bare h-La2O3(0001), Mo atom (bonded to 2 O and 2 Cl, and to O of the surface) of intact adsorbed MoO2Cl2, surface coverage 0.83 nm⁻²; r2SCAN on r2SCAN+rVV10 geometries; net Bader charge of the molybdenum atom in the ground state 2.55 e
an extra Mo atom in amorphous Y2Si2O7, charge +4, mean over cells' lowest sites; r2SCAN (remark: a learned potential made the glass); Bader effective charge of Mo, positive for electron loss 2.27 e; net spin moment 2 μ_B
IrO2 in P42/mnm, Mo migration by the interstitial mechanism; r2SCAN; Bader charge on Mo at the saddle point 1.88 e; magnetic moment of Mo at the transition state 0.84 μ_B; defect relaxation volume in the saddle-point configuration 15.8 Å³; minimum Mo-O distance at the transition state 1.99 Å; minimum Mo-Ir distance at the transition state 2.51 Å
bare Mo(110), surface Mo atom (bonded to 10 Mo, and to O of the adsorbate; 0.2 Å above the adsorbate-free surface's top heavy atom; one of 3 alike) beside intact adsorbed Hf(OtBu)4, coverage 0.65 per nm²; r2SCAN on r2SCAN+rVV10 geometries; net Bader charge of the molybdenum atom in the ground state 0.28 e; Bader charge on Mo in the core-hole state, including the charge of the hole -0.17 e; spread of the Mo 3d5/2 initial-state shifts across like atoms (highest minus lowest) 0.12 eV
pristine TiN (100) facet, Mo atom (bonded to O and 4 Cl, and to N of the surface) of intact adsorbed MoOCl4, surface coverage 0.86 nm⁻²; r2SCAN on r2SCAN+rVV10 geometries (remark: partly dissociated, with a bond stretched by over 18%; may be in another magnetic state); net Bader charge of the molybdenum atom in the ground state 1.74 e; Bader charge on Mo in the core-hole state, including the charge of the hole 1.31 e; Bader electrons gained by the adsorbate upon core-hole creation (overestimates the charge transfer) 1.23
an extra Mo atom in amorphous GeSe, charge 0, mean over cells' lowest sites; r2SCAN (remark: a learned potential made the glass); Bader effective charge of Mo, positive for electron loss 0.87 e; net spin moment 1 μ_B
an extra Mo atom in amorphous CaMgSi2O6, charge 0, mean over cells' lowest sites; r2SCAN (remark: a learned potential made the glass); Bader effective charge of Mo, positive for electron loss 0.98 e; net spin moment 3 μ_B
an extra Mo atom in amorphous La2Si2O7, charge +4, mean over cells' lowest sites; r2SCAN (remark: a learned potential made the glass); Bader effective charge of Mo, positive for electron loss 2.20 e; net spin moment 2 μ_B
(2×2) phase of fcc-site O on Ir(111) at 1/4 ML coverage, Mo atom (in Cl3MoO; bonded to O and 3 Cl, and to O of the surface) of reacted MoOCl4 (split into Cl3MoO (on Ir and O) and Cl (on Ir)), surface coverage 0.98 nm⁻²; r2SCAN on r2SCAN+rVV10 geometries (remark: other products may be lower); net Bader charge of the molybdenum atom in the ground state 2.33 e; Bader charge on Mo in the core-hole state, including the charge of the hole 1.87 e; Bader electrons gained by the adsorbate upon core-hole creation (overestimates the charge transfer) 1.21